With PET-OMat-S+D3(BJ) (machine-learned potential), we obtain for substitutional Al on the Cd site in orthorhombic CdZn$_3$S$_3$Se (Pma2) (1 in 4) a substitutional energy of -0.4 eV.
With HSE06, we obtain for substitutional P on the Se site (next to 6 Pb) in orthorhombic Pb$_3$SnS$_2$Se$_2$ (Pmm2) (1 in 8) (remark: doubtful: it includes the strain energy of another functional's geometry) a substitutional energy of 2.1 eV.
Calculations on substitutional Cu on the Mo site in trigonal molybdenum monophosphide (MoP) (P3m1) (1 in 18) with SOGGA (remark: doubtful: it includes the strain energy of another functional's geometry) yield a substitutional energy of 2.6 eV.
Calculations on substitutional Zr on the Ti site in tetragonal Pb$_2$TiNbO$_6$ (P4/mmm) (1 in 4) with r²SCAN yield a substitutional energy of -0.3 eV.